DFT results

At the hybrid DFT (HSE06) level, C on O's site next to Y on Al's site in α-Al2O3 in R-3c (charge +3, spin 1/2, about C1 symmetry, nucleus: Y with 9 O at 2.01 to 3.01 Å and 1 C at 2.31 Å, part of the defect, 2.31 Å from the atom with the most spin) (remark: the isotropic part lacks core polarization) shows an isotropic part of the ⁸⁹Y hyperfine tensor of -13.3 MHz and a ⁸⁹Y uniaxial hyperfine constant (A∥ − a$_{iso}$)/2 of -2.65 MHz.
At the hybrid DFT (HSE06) level, the (H$_{i}$ + H$_{i}$) complex in cubic Y$_2$O$_3$ (charge -1, spin 1/2, about C3 symmetry, nucleus: Y with 6 O at 2.26 to 2.32 Å and 1 H at 2.46 Å, 2.46 Å from the atom with the most spin, mean of 3 alike) (remark: this charge is never the stable one; the isotropic part lacks core polarization) shows an isotropic part of the ⁸⁹Y hyperfine tensor of 7.78 MHz and a ⁸⁹Y uniaxial hyperfine constant (A∥ − a$_{iso}$)/2 of -0.21 MHz.